lead sesquioxide (P2_1/c) was studied in r2SCAN+rVV10, where its formation energy equals -1.2 eV per atom. In experiments on Pb2O3 (P21/c), the formation enthalpy is -491.7 kJ/mol, or -1.019 eV/atom (298 K).
The (100) face of tetragonal strontium nickel molybdate was studied in r2SCAN+U+rVV10, where its surface energy equals 1.3 J/m².